First-principles data

1. a single Co adatom on two layers of pseudomorphic Co on Cu(100): transition-state theory on r2SCAN+rVV10 with PBEsol's prefactor (remark: not checked against measurements; the added element's arrangement is assumed) rate per path of hopping in the easiest direction (25 °C) 0.47 s⁻¹, rate per path of hopping in the easiest direction (100 °C) 180 s⁻¹, rate per path of hopping in the easiest direction (250 °C) 160000 s⁻¹, rate per path of hopping in the easiest direction (400 °C) 7.2e+06 s⁻¹